| Compound | Symmetry | Case | Functional | Remark | Result |
|---|---|---|---|---|---|
| dissociation of adsorbed H2 into 2 H adatoms on the Si-terminated NiSi2(111) surface | - | - | r2SCAN+rVV10//rev-vdW-DF2 | not checked against measurements | reaction energy (each species adsorbed separately) -0.79 eV |
| a C dangling bond (backed by three Si) near the interface of SiO2 on the polar faces of 4H-SiC | - | 1.0 Å into the 4H-SiC from interface 2, the C face, (000-1), of 4H-SiC against SiO2 | HSE06 hybrid DFT | one site in one model; shallow levels aren't counted | stable charge with the Fermi level at the VBM of 4H-SiC 0.00 e; stable charge with the Fermi level at the CBM of 4H-SiC -1 e |
| fragmentation of gaseous AlCl⁺ to Al⁺ and neutral Cl | - | - | ωB97M-V//ωB97X-D3(BJ) | not checked against measurements | dissociation energy at 0 K 1.67 eV |
| β-Si3N4(0001) with 6.0 NH2 and 6.0 NH per nm² | - | etch step (*N)2(*NH)Si(CF3) + H2O(g) → (*N)2Si(CF3)(OH) + *NH2 (H2O breaking the Si-N back bond (to *NH)), 1.50 nm² cell | ωB97M-V//r2SCAN+rVV10 | r2SCAN+rVV10 missed its lab check on barriers | activation barrier (from the adsorbed state) 2.33 eV; transition-state energy (relative to the separated reactants) 1.88 eV; reverse barrier (from an intermediate) 0.69 eV |
| isolated system of one neutral hydrogen atom and one neutral antimony atom | - | lowest electronic state found, head-on collision, vs. center-of-mass energy | scalar-relativistic CCSD(T) | not checked against measurements | distance of closest approach (at 1000 eV) 0.204 Å; distance of closest approach (at 3000 eV) 0.109 Å |
| combined attack of HF(aq) and H3O⁺(aq) that cleaves the Si–N bond in silicon nitride modeled as the cluster Si(NH2)3-NHSi(OH)3 | - | associative reaction path, 1 M etchant as a preformed complex, 3 added explicit waters | B3LYP-D4/C-PCM | this method missed its lab check; probably overstates the barrier, as another protonated group would leave first; another path, with a much lower barrier, may be taken instead; ωB97M-V's Si-N barriers are far below those from measured etch rates | Gibbs energy rise at 25 °C (between the two points that set ωB97M-V's barrier) 72.5 kJ/mol |
| polar o-HfO2 with 6.25% of the cations replaced by Nd and 1.56% of the O sites left vacant as compensation | - | zero external stress, one special quasi-random Hf30Nd2O63 cell, domain-wall-free switching with interchange of the spacer and polar layers | GGA-PBEsol | the same calculation in r2SCAN+rVV10 missed its lab check; another path to the same state is lower; real films switch at far lower fields | intrinsic coercive field from the path's steepest slope (forward) 15.2 MV/cm; intrinsic coercive field from the path's steepest slope (backward) 12.0 MV/cm |
| α-quartz SiO2 | P3221 | C on Si's site next to interstitial Cu, charge +2, spin 1/2, about C1 symmetry, nucleus: Si with 4 O at 1.59 to 1.68 Å and 1 Cu at 2.61 Å, 2.61 Å from the atom with the most spin | r2SCAN on HSE06 geometries | the isotropic part lacks core polarization | isotropic ²⁹Si hyperfine coupling a 10.5 MHz; axial ²⁹Si hyperfine coupling b (A∥ = a + 2b) -0.65 MHz |
| bare monoclinic ZrO2(-111) | - | reacted Zr(NMe2)4 (split into C6H18N3Zr (on O and Zr) and C2H6N (on Zr)), coverage 0.75 per nm² | r2SCAN on r2SCAN+rVV10 geometries | other products may be lower | shift of the vacuum level by the adsorbate (relative to the adsorbate-free surface) -0.76 eV |
| diamond (C) | - | I at a substitutional site, N_defect = 1e20 cm^-3, charge state +1, free-carrier scattering omitted | PBEsol (partly with r2SCAN force constants) + T-matrix and Boltzmann transport | the same calculation in r2SCAN missed its lab check on dopants that give free carriers; from a small supercell, whose images affect the defect strongly; the force constants are rough | lattice thermal conductivity at 300 K (with only the defect's mass change) 521 W/(m K); lattice thermal conductivity at 300 K (with only the defect's force-constant change) 510 W/(m K) |
| amorphous In-Ga-Zn-O (In:Ga:Zn = 3:1:1) | - | O atom (of a hydroxyl; neighbours Zn at 2.11 Å (which has 4 O), In at 2.26 Å (6 O), In at 2.28 Å (5 O); H at 0.977 Å; 0.98 Å from the defect) at interstitial H (charge +1; as a hydroxyl; nearest metals In at 2.6 Å, In at 2.7 Å, Zn at 2.9 Å, In at 2.9 Å and In at 3.1 Å), spectral broadening 1 eV, measured ZnO peak used as the energy calibration standard | r2SCAN with half a core hole | such values missed their lab check; a learned potential made the glass | onset of the O K-edge absorption (where the cross-section reaches 0.25 Mb) 533.42 eV; centroid of the O K-edge absorption (over 528 to 548 eV) 539.88 eV; peak energy of the O K-edge absorption (1st of 2 peaks) 535.2 eV; peak energy of the O K-edge absorption (2nd of 2 peaks) 538.8 eV |
| CH3N(C)CH* → CH3NC* + CH* on Co(0001) | - | - | rev-vdW-DF2 | - | N-C distance in the transition state (breaking bond) 1.85 Å; magnitude of the transition state's imaginary frequency (rigid slab) 453 cm-1; net Bader charge on the adsorbate in the transition state -0.85 e; zero-point correction to the forward barrier -0.08 eV |